Q: What does r2SCAN meta-GGA give for NiRu<sub>2</sub>VSi<sub>4</sub> (No. 6) (remark: doubtful: it includes the strain energy of another functional's geometry)?
A: The ΔE<sub>f</sub> is -0.5 eV/atom.

Q: What does r2SCAN meta-GGA give for Sn<sub>5</sub>Si<sub>3</sub> (No. 8) ([010], [001] shear strain component = +2.25%)?
A: The average nearest-neighbor distance is 2.628 angstrom, the shortest Si nearest-neighbour distance is 2.587 angstrom and the distance from Si to its farthest first-shell neighbor is 2.668 angstrom.

Q: What does DFT (PBEsol) give for alpha-cesium lead bromide?
A: The ΔE<sub>f</sub> is -1.4 eV/atom.

Task: estimate the DFT (PBE) result for Mg<sub>4</sub>Se<sub>3</sub>S (No. 221) (remark: without LO-TO splitting).
Answer: highest optical phonon frequency at Γ 228 cm⁻¹